DFT results

Zr4Mo3Re5 (space group P-6m2)
functional: r²SCAN
enthalpy of formation: -0.30 eV/atom

TeSeO<sub>4</sub> (space group Ima2, No. 46)
functional: HSEsol
enthalpy of formation: -0.88 eV/atom

Ta<sub>2</sub>Al<sub>3</sub>LaSr<sub>2</sub>Ba<sub>2</sub>O<sub>15</sub> (space group R-3m, No. 166)
functional: HSE
computed smallest direct gap: 5.02 eV

(111)-oriented VNaN<sub>2</sub> surface (space group I-42d, No. 122)
functional: r²SCAN
specific surface energy: 1.57 J/m2

(010)-oriented HfInCuSe<sub>3</sub> surface (space group Cmcm, No. 63)
functional: r2SCAN+rVV10
specific surface energy: 0.29 J/m2

Ag<sub>2</sub>GeTe<sub>2</sub>Se (space group Cmc2<sub>1</sub>, No. 36), temperature: 600, bands: hse06, carriers: holes, doping: 19
functional: phonons at Γ and the response to a field (r2SCAN+rVV10)
relative permittivity ε<sub>r</sub> (static, AMSET input): 15.9
effective polar phonon frequency in energy units: 19 meV

PS<sub>2</sub> (space group P-3m1, No. 164)
functional: rev-vdW-DF2
magnetization M: 0.00 μB per atom

AlSi<sub>8</sub>As (space group R3m, No. 160)
functional: r²SCAN
ρ: 2.61 g/cm^3
formation energy ΔE<sub>cp</sub> relative to the most competing phases: 46 meV atom⁻¹
cohesive energy per atom: 4.46 eV/atom

ZnCd<sub>3</sub>Mg<sub>4</sub>Te<sub>8</sub> (space group P-4, No. 81)
functional: DD-r2SCANH with spin-orbit coupling
computed energy band gap: 2.78 eV

W<sub>3</sub>NaTe<sub>3</sub> (space group C2/m, No. 12)
functional: r2SCAN+rVV10
enthalpy of formation: -0.26 eV/atom

HfZrB4 (space group P6/mmm)
functional: r²SCAN
ρ: 8.58 g/cm^3
formation energy ΔE<sub>cp</sub> relative to the most competing phases: -1 meV atom⁻¹
cohesive energy per atom: 7.21 eV/atom
electronic density of states at the Fermi level N(E<sub>F</sub>): 0.09 per eV per atom

NaBC<sub>5</sub> (space group P-6m2, No. 187)
functional: DD-RSH-CAM
computed DD-RSH-CAM minimum direct gap minus fundamental gap: 0.26 eV

GaHg<sub>2</sub>AgTe<sub>4</sub> (space group Pmn2<sub>1</sub>, No. 31), temperature: 300
functional: Boltzmann equation in r2SCAN+rVV10
direction-averaged lattice contribution to the thermal conductivity at 300 K from Boltzmann transport theory at the r2SCAN level: 0.46 W/m·K
lowest directional κ<sub>L</sub> at 300 K (r2SCAN, phonon BTE): 0.39 W/m·K
lattice thermal conductivity anisotropy ratio κ<sub>max</sub>/κ<sub>min</sub> at 300 K (BTE, r2SCAN): 1.28
r2SCAN Boltzmann-equation mean phonon linewidth relative to frequency at 300 K: 7.00 %
relative coherence contribution to the lattice thermal conductivity at 300 K (BTE, r2SCAN): 21.30 %

schafarzikite-type ZnSb<sub>2</sub>O<sub>4</sub>
functional: r2SCAN+rVV10
ρ: 5.82 g/cm^3
formation energy ΔE<sub>cp</sub> relative to the most competing phases: -10 meV atom⁻¹
cohesive energy per atom: 4.19 eV/atom

PdCu<sub>2</sub>O<sub>3</sub> (space group Cccm, No. 66)
functional: r2SCAN+U
formation energy ΔE<sub>cp</sub> relative to the most competing phases: -2 meV atom⁻¹

YTlO<sub>3</sub> (space group P6<sub>3</sub>cm, No. 185)
functional: r²SCAN
ε<sub>∞</sub>: 4.90
lowest optical phonon frequency at Γ: 52 cm⁻¹
highest Γ-point phonon frequency including LO–TO splitting: 597 cm⁻¹

SnMnCu<sub>2</sub>O<sub>4</sub> (space group P2/m, No. 10)
functional: HSE
computed smallest direct gap: 1.66 eV

Al<sub>4</sub>Be<sub>16</sub>Rh<sub>3</sub>Ru (space group R3m, No. 160)
functional: phonons alone in r2SCAN, at 300 K
r2SCAN electron mean free path at 300 K: 19.4 nm

TiNbVB6 (space group P-6m2)
functional: r²SCAN
volume: 8.5 A^3/atom

Ti<sub>2</sub>NaBrCl<sub>8</sub> (space group P2<sub>1</sub>/m, No. 11)
functional: r2SCAN+U+rVV10
volume: 25.2 A^3/atom

WNd<sub>2</sub>O<sub>6</sub> (space group P2<sub>1</sub>2<sub>1</sub>2<sub>1</sub>, No. 19)
functional: HSE
remark: 4f levels left out
computed smallest direct gap: 4.87 eV

Ta<sub>3</sub>Si<sub>2</sub>N<sub>6</sub> (space group R-3m, No. 166)
functional: r2SCAN+D4
ρ: 9.80 g/cm^3
formation energy ΔE<sub>cp</sub> relative to the most competing phases: 142 meV atom⁻¹
electronic density of states at the Fermi level N(E<sub>F</sub>): 0.28 per eV per atom

V<sub>2</sub>TiCrSr<sub>4</sub>O<sub>12</sub> (space group Cmmm, No. 65)
functional: r2SCAN+U, with HSE06's ε∞
highest Γ-point phonon frequency including LO–TO splitting: 830 cm⁻¹
refractive index for light polarised along the slowest principal axis: 2.44

Ca3MoN3 (space group P63/m)
functional: r²SCAN
site magnetic moment (max.): 0.10 Bohr magnetons
volume magnetization μ<sub>0M</sub>: 0.09 T
abs(P(E<sub>F</sub>)): 52 %

BeSrGe (space group P6<sub>3</sub>/mmc, No. 194)
functional: GGA-PBEsol
rigidity modulus: 47 GPa
elastic modulus: 110 GPa

RuBi<sub>6</sub>O<sub>12</sub> (space group P-1, No. 2)
functional: r²SCAN
ρ: 9.02 g/cm^3
formation energy ΔE<sub>cp</sub> relative to the most competing phases: 25 meV atom⁻¹
cohesive energy per atom: 4.06 eV/atom
electronic density of states at the Fermi level N(E<sub>F</sub>): 0.17 per eV per atom

AgY<sub>2</sub>KO<sub>4</sub> (space group P-3m1, No. 164)
functional: r²SCAN
rigidity modulus: 36 GPa
elastic modulus: 97 GPa

(0001)-oriented Ti<sub>3</sub>O surface (space group R-3c, No. 167)
functional: r²SCAN
vacuum work function: 4.42 eV

Al<sub>2</sub>Au<sub>2</sub>Nd (space group P4/nmm, No. 129)
functional: phonons alone in r2SCAN, at 300 K
r2SCAN electron mean free path at 300 K: 6.6 nm

Fe<sub>4</sub>ScY (space group F-43m, No. 216)
functional: r²SCAN
site magnetic moment (max.): 2.54 Bohr magnetons
volume magnetization μ<sub>0M</sub>: 0.89 T
abs(P(E<sub>F</sub>)): 63 %
magnetic energy difference ΔE = E<sub>other</sub> − E<sub>FM</sub> (lowest-energy other order): 111 meV per magnetic atom

zircon-type TaBO<sub>4</sub>
functional: MPB, on r2SCAN with the gap of HSE06
lower wavelength bound of a waveguide's anomalous-dispersion regime: 509 nm

Be<sub>2</sub>B<sub>2</sub>O<sub>5</sub> (space group Cm, No. 8), temperature: 300
functional: r²SCAN
phonon thermal conductivity κ<sub>ph</sub> in the direction where it is highest, from the Boltzmann equation with r2SCAN at 300 K: 158.32 W/m·K
κ<sub>L</sub> (avg., isotopically pure, 300 K, r2SCAN-BTE): 105.26 W/m·K
Γ<sub>4ph</sub>/Γ<sub>total</sub> of heat-carrying phonons at 300 K (r2SCAN, BTE): 2.0 %
phonon mean free path at 50% cumulative lattice thermal conductivity at 300 K (BTE, r2SCAN): 93.0 nm
a-axis lattice thermal conductivity at 300 K (r2SCAN, phonon BTE): 76.43 W/m·K
b-axis κ<sub>l</sub> at T = 300 K obtained by solving the BTE with the r²SCAN functional: 158.32 W/m·K